| compound | symmetry | system | functional | remark | surface energy σ [J m-2] |
|---|---|---|---|---|---|
| Sc$_{3}$Au$_{2}$CuZn$_{3}$ | P$\bar{6}$2m, #189 | (10$\bar{1}$0) surface, 18.2 Å thick layer | vdW-DF | doubtful: it includes the strain energy of another functional's geometry | 1.57 |
| Ti$_{2}$V$_{3}$Si$_{4}$ | P2$_{1}$/c, #14 | (010) surface, 12.8 Å thick layer | DFT-r2SCAN | - | 2.64 |
| Tl2ZnF4 | I4/mmm | (001) surface, 6.9 Å film | DFT (LDA) | - | 0.18 |
| rhodium sesquioxide(II) | - | (100) surface, 10.8 Å thick layer | DFT-r2SCAN | - | 1.57 |
| FePd$_{5}$ | Cmmm, #65 | (010) surface, 22.9 Å thick layer | SOGGA | doubtful: it includes the strain energy of another functional's geometry | 1.93 |
| AgCuF$_{3}$ | Pnma, #62 | (001) surface, 5.5 Å thick layer | AM05 | doubtful: it includes the strain energy of another functional's geometry | 0.33 |
| PdAgO$_{2}$ | P2/m, #10 | (001) surface, 19.6 Å thick layer | DFT-PBEsol | - | 0.92 |
| Y$_{3}$InS | Cmcm, #63 | (100) surface, 3.9 Å thick layer | PET-OMat-S (machine-learned potential) | doubtful | 1.03 |
| Ta4In | C2/m | (100) surface, 6.8 Å film | DFT-HSE06 | doubtful: it includes the strain energy of another functional's geometry | 3.72 |
| In$_{2}$AlP$_{3}$ | Cmc2$_{1}$, #36 | (010) surface, 10.5 Å thick layer | PET-OMat-S (machine-learned potential) | - | 0.53 |
| MnFe$_{2}$ | Fmmm, #69 | (001) surface, 6.0 Å thick layer | WC | doubtful: it includes the strain energy of another functional's geometry | 2.95 |
| Cs$_{2}$Y$_{2}$S$_{3}$Te | P3m1, #156 | (11$\bar{2}$0) surface, 8.3 Å thick layer | DFT-PBEsol | - | 0.47 |
| ZrPd$_{2}$Au | I4/mmm, #139 | (100) surface, 6.0 Å thick layer | PET-MAD-S 1.6 (machine-learned potential) | - | 1.85 |
| Ti$_{2}$NiAl | I4/mmm, #139 | (100) surface, 4.1 Å thick layer | HSEsol | doubtful: it includes the strain energy of another functional's geometry | 1.97 |
| In$_{2}$GaAs$_{2}$Sb | I$\bar{4}$m2, #119 | (100) surface, 6.4 Å thick layer | r2SCAN+rVV10+SOC | doubtful: it includes the strain energy of another functional's geometry | 0.67 |
| WSi$_{2}$C$_{3}$ | Imm2, #44 | (010) surface, 4.8 Å thick layer | HISS | doubtful: it includes the strain energy of another functional's geometry | 1.54 |
| CdZnS2 | Pmc21 | (010) surface, 6.9 Å film | HISS | doubtful: it includes the strain energy of another functional's geometry | 0.44 |
| Ta2Mo | I4/mmm | (110) surface, 9.1 Å film | DFT-r2SCAN | - | 2.70 |
| AuInSb | P3m1 | (11-20) surface, 6.1 Å film | DFT-r2SCAN | - | 0.52 |
| B2 AlY | - | (110) surface, 10.1 Å thick layer | DFT-r2SCAN | doubtful: it includes the strain energy of another functional's geometry | 1.12 |
| LaPdSn$_{2}$ | Cmcm, #63 | (100) surface, 9.0 Å thick layer | DFT-HSE06 | doubtful: it includes the strain energy of another functional's geometry | 0.99 |
| La$_{8}$PtAu$_{2}$ | C2/m, #12 | (110) surface, 5.0 Å thick layer | DFT-PBEsol | - | 0.82 |
| AgInBi | F$\bar{4}$3m, #216 | (110) surface, 12.0 Å thick layer | DFT (LDA) | doubtful: it includes the strain energy of another functional's geometry | 0.63 |
| Sc$_{2}$Pt$_{4}$AlGe | Amm2, #38 | (010) surface, 5.3 Å thick layer | DFT-PBEsol | - | 1.87 |
| Bi$_{3}$PS$_{3}$ | P2$_{1}$/m, #11 | (010) surface, 6.1 Å thick layer | DFT-r2SCAN | doubtful: it includes the strain energy of another functional's geometry | 0.61 |
| Sc$_{3}$HfC$_{2}$Sb$_{2}$ | P3m1, #156 | (11$\bar{2}$0) surface, 6.7 Å thick layer | DFT-r2SCAN | - | 1.42 |
| Cu2CdSiS3Se | Cm | (010) surface, 11.6 Å film | DFT-HSE06 | - | 0.49 |
| Sc$_{6}$IrAs$_{2}$ | P$\bar{6}$2m, #189 | (10$\bar{1}$0) surface, 19.0 Å thick layer | DFT-HSE06 | doubtful: it includes the strain energy of another functional's geometry | 0.83 |
| Ni3Sn | P63/mmc | (10-10) surface, 13.6 Å film | vdW-DF3-opt2 | doubtful: it includes the strain energy of another functional's geometry | 1.57 |
| La$_{2}$NiSb | Pnma, #62 | (010) surface, 4.5 Å thick layer | DFT-PBEsol | - | 1.12 |
| Pt$_{4}$In | Imma, #74 | (001) surface, 13.9 Å thick layer | DFT-r2SCAN | - | 1.72 |
| Ru$_{5}$Rh | Cm, #8 | (010) surface, 8.1 Å thick layer | SOGGA | doubtful: it includes the strain energy of another functional's geometry | 3.94 |